{"compound": "OH-terminated amorphous HfO2 (6.7 OH nm⁻²)", "system": "tetrakis(dimethylamido)hafnium adsorbed on a full inhibitor layer of imidazole (bound by imidazole + OH* → C3H3N2* + H2O; 3.3 per nm²), 1.19 nm² cell", "method": "rev-vdW-DF2//r2SCAN+rVV10", "remark": "not checked against measurements; one patch of a glass that a learned potential made", "molecular adsorption energy (negative if bound) [eV]": -1.19}
{"compound": "clean (111) facet of Cu", "system": "bis(N,N'-diisopropylacetamidinato)manganese adsorbed, 1.48 nm² cell", "method": "optB88-vdW//r2SCAN+rVV10", "remark": "not checked against measurements; crowded by its periodic images; the adsorbed molecule has a nearly broken bond", "molecular adsorption energy (negative if bound) [eV]": -2.19}
{"compound": "TiN(111) ending in a complete oxygen layer at the would-be nitrogen sites, with every third O atom bonded to H", "system": "tricarbonyl(2,3-dimethylbutadiene)ruthenium adsorbed, 0.93 nm² cell", "method": "RPBE//r2SCAN+rVV10", "remark": "not checked against measurements", "molecular adsorption energy (negative if bound) [eV]": 0.26}
{"compound": "bare Ru(0001)", "system": "tetrakis(dimethylamido)hafnium adsorbed on a full inhibitor layer of 1,3-diisopropylimidazol-2-ylidene (bound by IiPr → C9H15N2* + ½ H2; 1.9 per nm²), less one molecule per cell,, 1.57 nm² cell", "method": "r2SCAN+rVV10", "remark": "not checked against measurements; it binds more strongly between the inhibitors", "molecular adsorption energy (negative if bound) [eV]": -1.23}
{"compound": "bare W(110)", "system": "tetrakis(dimethylamido)hafnium adsorbed on a full inhibitor layer of (dimethylamino)dimethyl(octyl)silane (bound by SiMe2(nOct)(NMe2) → SiC11H26N* + CH3*; 1.3 per nm²), less one molecule per cell,, 1.48 nm² cell", "method": "r2SCAN+rVV10", "remark": "not checked against measurements", "molecular adsorption energy (negative if bound) [eV]": -1.14}
{"compound": "SiOCH, modeled as methylated amorphous SiO2 with 2.8 Si-CH3 and 1.4 OH per nm²", "system": "tris(dimethylamino)silane adsorbed on a full inhibitor layer of (dimethylamino)trimethylsilane (bound by SiMe3(NMe2) + H* → SiC3H9* + C2H7N; 0.7 per nm²), 1.45 nm² cell", "method": "optB88-vdW//r2SCAN+rVV10", "remark": "not checked against measurements; one patch of a glass that a learned potential made; the slab may have a lower form", "molecular adsorption energy (negative if bound) [eV]": -1.03}